Calculations on orthorhombic Hf₄CN₃ [Cmmm, #65] (-3% axial strain in the [100] direction) with PBEsol yield a volume of 11.4 A^3/atom.
Calculations on trigonal Ga₂NP [P3m1, #156] (+3% (0001) biaxial strain) with PBEsol yield a volume of 16.1 A^3/atom.
Calculations on tetragonal KCrAs [P4/nmm, #129] with PBEsol yield a volume of 26.8 A^3/atom.
Calculations on orthorhombic Ta₂WMo₂ [Fmmm, #69] with PET-OMat-S (machine-learned potential) yield a volume of 16.8 A^3/atom.
With LDA, we obtain for CsMgF3 [Pm-3m] a volume of 13.8 A^3/atom.
Calculations on HfZrO4 [Pmmn] with LDA yield a volume of 10.7 A^3/atom.
Calculations on monoclinic Bi₂TaSbO₈ [Cm, #8] (+1.5% (010) biaxial strain) with SevenNet-0 (machine-learned potential) yield a volume of 14.5 A^3/atom.
With PBEsol, we obtain for IrCu5Al6 [Pmmm] a volume of 13.0 A^3/atom.
Calculations on HfMoN2 [P-6m2] (-0.75% biaxial strain in the (0001) plane) with PBEsol yield a volume of 10.5 A^3/atom.
With PET-OMat-S (machine-learned potential), we obtain for trigonal Co₁₀NiIr [P3m1, #156] a volume of 11.3 A^3/atom.
With PBEsol, we obtain for tetragonal WNi [P4/mmm, #123] (+1.6% (001) biaxial strain) a volume of 13.2 A^3/atom.
With r2SCAN, we obtain for hexagonal HfRhGe [P-62m, #189] (+3% (10-10) biaxial strain) a volume of 16.8 A^3/atom.